Computed values

Calculations on In4GaP2As3 (C2, monoclinic) with HSE06 yield a theoretical minimum direct band gap of 0.924 eV. Measurements on ZnAl2Se4 (I-4) find a band gap of 3.68 eV (single crystal, 10 K, direct, from A exciton series limit, E||c, excitonic reflection spectra). With HSE06, we obtain for zinc aluminum selenide (ZnAl2Se4) (I-42m, tetragonal) a theoretical minimum direct band gap of 3.093 eV. With HISS, we obtain for Hg3Zn2SeTe4 (Imm2) a theoretical minimum direct band gap of 0.865 eV. With HSE06, we obtain for the CaAg2S2 (11-20) surface (P-3m1, trigonal) (10.3 Å thick) a theoretical minimum direct band gap of 1.940 eV. Calculations on the hexagonal potassium bismuthide (0001) surface (P63/mmc, hexagonal) (16.3 Å thick) with r²SCAN+SOC yield a theoretical minimum direct band gap of 0.175 eV. Calculations on Cs2TeCl4Br2 (I4/mmm, tetragonal) with HISS yield a theoretical minimum direct band gap of 3.635 eV and a hole effective mass (harmonic mean over directions) of 1.473 m0. With r2SCAN, we obtain for the ordered Sn0.8Ge0.2Te (1 0 0) surface (I4, tetragonal) (14.7 Å thick) a theoretical minimum direct band gap of 0.810 eV. Calculations on the Ga4BNP4 (0 1 0) surface (Cm, monoclinic) (5.4 Å thick) with HSE06 yield a theoretical minimum direct band gap of 1.295 eV. With HSE12, we obtain for the Ga2AlAsSe3 (0 1 0) surface (Cm, monoclinic) (9.7 Å thick) (remark: doubtful: the cell's symmetry or starting geometry may have kept it from a lower structure) a theoretical minimum direct band gap of 2.241 eV. Calculations on the Hg2Zn3Se2Te3 (11-20) surface (R3m, rhombohedral) (4.3 Å thick) with HISS yield a theoretical minimum direct band gap of 2.789 eV. Calculations on Al2GeS (I-42d, tetragonal) with HSE06 yield a theoretical minimum direct band gap of 2.161 eV and a hole effective mass (harmonic mean over directions) of 0.535 m0. Calculations on the Li2Cu2TiS4 (0 0 1) surface (I-42m, tetragonal) (11.2 Å thick) with HISS yield a theoretical minimum direct band gap of 3.361 eV.